Calculated properties

Crystal & Symmetry & Method & Result \\
\hline
Ag$_{2}$In$_{2}$GeS$_{6}$ & Cc, monoclinic & DFT-r2SCAN & ε$_{s}$ 10.2 \\
AgSc5S8 & F-43m & DFT-r2SCAN & highest electromechanical coupling k² in the thickness-shear mode 0.2 %; largest thin-film piezoelectric coefficient e$_{31}$,f 0.09 C/m²; maximum energy harvesting figure of merit 0.07 GPa \\